Computed values

With r2SCAN+rVV10 shifted to the HSE06 gap, we obtain for CaIn2Se4 (Cccm) a computed onset above band gap of 0.23 eV, an onset of direct absorption at 10 per μm of 3.12 eV, a direct absorption at 589 nm of 0.00 per μm and an efficiency of an ideal solar cell 0.5 μm thick by direct absorption of 8.1 %. With r2SCAN+rVV10 shifted to the HSE06 gap, we obtain for Cm2SnI2 (P-3m1, #164) a computed onset above band gap of 0.28 eV, an onset of direct absorption at 10 per μm of 0.72 eV, a direct absorption at 589 nm of 25 per μm and an efficiency of an ideal solar cell 0.5 μm thick by direct absorption of 5.1 %. Calculations on Li3Mg2O6W (C2/m, #12) with r2SCAN+U shifted to the HSE06 gap yield a computed onset above band gap of 0.05 eV, an onset of direct absorption at 10 per μm of 4.53 eV, a direct absorption at 589 nm of 3.9 per μm and an efficiency of an ideal solar cell 0.5 μm thick by direct absorption of 12.1 %. Calculations on Ag2AuF8Tl (P-1, #2) with r2SCAN shifted to the HSE06 gap yield a computed onset above band gap of 0.21 eV, an onset of direct absorption at 10 per μm of 2.81 eV, a direct absorption at 589 nm of 0.00 per μm and an efficiency of an ideal solar cell 0.5 μm thick by direct absorption of 11.1 %. Calculations on calcium telluride (CaTe) (P63/mmc, #194) with r2SCAN shifted to the HSE06 gap with spin–orbit coupling yield a computed onset above band gap of 0.67 eV, an onset of direct absorption at 10 per μm of 3.48 eV, a direct absorption at 589 nm of 0.00 per μm and an efficiency of an ideal solar cell 0.5 μm thick by direct absorption of 5.6 %. Calculations on GaInLa2Se5 (Cmc21, #36) with r2SCAN+rVV10 shifted to the HSE06 gap yield a computed onset above band gap of 0.30 eV, an onset of direct absorption at 10 per μm of 2.36 eV, a direct absorption at 589 nm of 4.4 per μm and an efficiency of an ideal solar cell 0.5 μm thick by direct absorption of 23.1 %. With r2SCAN+rVV10 shifted to the HSE06 gap, we obtain for CsNp2Rb3S6 (C2/m, #12) a computed onset above band gap of 0.12 eV, an onset of direct absorption at 10 per μm of 3.47 eV, a direct absorption at 589 nm of 0.00 per μm and an efficiency of an ideal solar cell 0.5 μm thick by direct absorption of 15.2 %. Calculations on Ba2Co2LaO8Ta (P2/m, #10) with r2SCAN+U shifted to the HSE06 gap yield a computed onset above band gap of 1.80 eV, an onset of direct absorption at 10 per μm of 4.41 eV, a direct absorption at 589 nm of 0.012 per μm and an efficiency of an ideal solar cell 0.5 μm thick by direct absorption of 0.9 %. With r2SCAN shifted to the HSE06 gap, we obtain for BiO8Pb2Sb (Cmmm, #65) a computed onset above band gap of 0.50 eV, an onset of direct absorption at 10 per μm of 1.46 eV and an efficiency of an ideal solar cell 0.5 μm thick by direct absorption of 18.3 %. With r2SCAN+rVV10 shifted to the HSE06 gap, we obtain for Li2NpSnBr8 (P-1) a computed onset above band gap of 0.13 eV, an onset of direct absorption at 10 per μm of 4.16 eV, a direct absorption at 589 nm of 3.4 per μm and an efficiency of an ideal solar cell 0.5 μm thick by direct absorption of 18.2 %. With r2SCAN shifted to the HSE06 gap, we obtain for BiFrO3 (R-3, #148) a computed onset above band gap of 0.32 eV, an onset of direct absorption at 10 per μm of 3.03 eV, a direct absorption at 589 nm of 0.00 per μm and an efficiency of an ideal solar cell 0.5 μm thick by direct absorption of 9.3 %. With r2SCAN+rVV10 shifted to the HSE06 gap, we obtain for C12H8ClNO2S2 (P-1, #2) a computed onset above band gap of 0.09 eV, an onset of direct absorption at 10 per μm of 3.04 eV, a direct absorption at 589 nm of 0.00 per μm and an efficiency of an ideal solar cell 0.5 μm thick by direct absorption of 8.9 %.